First-principles data

When Al4InP5 (space group No. 44) ([100], [001] shear strain component = +6.75%) is calculated with MACE-MPA-0 (machine-learned potential), the ΔE vs. the undeformed cell is 17.60 meV atom⁻¹ and the σ_shear is 3.804 GPa.